[HSE06] monoclinic hafnium(IV) oxide (#14), hafnium vacancy, charge +1, spin 1/2, about C1 symmetry, nucleus: Hf with 7 O at 2.03 to 2.19 Å, 2.18 Å from the atom with the most spin (remark: a lower, rearranged state exists; the state is in doubt; the isotropic part lacks core polarization): principal ¹⁷⁷Hf hyperfine value (smallest in size) = -21.3 MHz, principal ¹⁷⁷Hf hyperfine value (middle in size) = -22.5 MHz, principal ¹⁷⁷Hf hyperfine value (largest in size) = -24.0 MHz